Simulation summary

[r2SCAN-D4//ωB97X-D3(BJ)] gaseous MoF2(NH2), name: amidodifluoromolybdenum (remark: the doublet is spin-contaminated, so the true gap may differ much): electronic energy of the doublet relative to the quartet = 0.49 eV
[B2GP-PLYP-D3(BJ)//ωB97X-D3(BJ)] gaseous MoH2Cl2⁻, quartet, anion of: dichlorodihydridomolybdenum (remark: the doublet is spin-contaminated, so the true gap may differ much): electronic energy of the doublet relative to the quartet = 0.58 eV
[PBE0-D3(BJ)//ωB97X-D3(BJ)] gaseous Mo(iPrCp)H2, name: dihydrido(isopropylcyclopentadienyl)molybdenum: electronic energy of the doublet relative to the quartet = 0.25 eV
[ωB97M-V//ωB97X-D3(BJ)] gaseous ZrBr, name: zirconium monobromide (remark: the doublet is spin-contaminated, so the true gap may differ much; a ground state's spin is unsure): electronic energy of the doublet relative to the quartet = 0.05 eV
[B2GP-PLYP-D3(BJ)//ωB97X-D3(BJ)] gaseous CoF(CO)3⁺, quartet, cation of: tricarbonylfluorocobalt (remark: a ground state's spin is unsure): electronic energy of the doublet relative to the quartet = 0.29 eV
[r2SCAN-D4//ωB97X-D3(BJ)] gaseous WOCl, name: chlorooxotungsten (remark: the doublet is spin-contaminated, so the true gap may differ much): electronic energy of the doublet relative to the quartet = 0.37 eV
[B2GP-PLYP-D3(BJ)//ωB97X-D3(BJ)] gaseous NbF⁺, quartet, cation of: niobium monofluoride (remark: the doublet is spin-contaminated, so the true gap may differ much; an electronic state is unsure): electronic energy of the doublet relative to the quartet = 0.52 eV
[B2GP-PLYP-D3(BJ)//ωB97X-D3(BJ)] gaseous PtO⁺, quartet, cation of: platinum monoxide (remark: the doublet is spin-contaminated, so the true gap may differ much): electronic energy of the doublet relative to the quartet = 0.31 eV